DFT results

formula & case & method & shortest adsorbate-to-substrate N–Ir bond distance [Å] & longest C–H bond in the adsorbed species [Å] & length of the C–N bond in the adsorbed state [Å] \\
\hline
N(CH$_{3}$)$_{2}$ on the (111) surface of iridium precovered with 9.7 fluorine atoms per nm² & cell cross-section 1.03 nm^2 & rev-vdW-DF2 & 2.12 & 1.14 & 1.47 \\